{"formula": "one Cl2 molecule on free-standing graphene with a six-atom hole (one ring) whose 6 rim atoms each carry one H", "case": "dissociated", "xc": "r2SCAN+rVV10", "remark": "Cl comes free of the sheet; one such state, which may not be the lowest", "Bader charge of the molecule's atoms together [e]": -0.97, "closest Cl(molecule)···C(sheet) contact [Å]": 1.85, "total spin magnetic moment [μB]": 0.00}